Simulation summary

rev-vdW-DF2//r2SCAN+rVV10 gives tBuOH adsorbed on hydroxylated monoclinic HfO2(-111), with 2.3 terminal OH and 2.3 bridging OH per nm² (molecular adsorption, coverage 0.76 nm⁻²) (remark: not checked against measurements) an E_ads (negative for stable adsorption) of -1.23 eV.

ωB97M-V//ωB97X-D3(BJ) gives gaseous GeCl2(NH2)2 (name: diaminodichlorogermane) a N 2p AO contribution to the ionized MO (vertical ionization) of 86 %, a Cl 3p AO contribution to the ionized MO (vertical ionization) of 12 % and a root-mean-square radius of the orbital emptied on vertical ionisation of 1.9 Å.

r2SCAN+rVV10 predicts that a 2-atom Mo cluster on monolayer MoTe2 (lowest heaped or upright form) has a shortest Mo-Mo internuclear distance in the cluster of 2.03 Å, a shortest interatomic distance to Te in the surface of 2.94 Å, a cluster charge by Bader (QTAIM) partitioning of 0.32 e, a cluster net spin magnetic moment from Hirshfeld analysis of 0.8 μB and a metal–support adhesion energy of the whole cluster, with the free cluster held in its adsorbed shape (positive if bound) of 1.22 eV.

PBEsol predicts that wurtzite GaN with Be on 6.25% of the cation sites and compensating vacancies on 2.08% of the N sites (stress-free, one quasi-random Ga45Be3N47 cell, lowest unconstrained path found for polarization reversal in 48 formula units) (remark: not checked against measurements) has an energy barrier for polarization reversal of 106.1 meV per formula unit.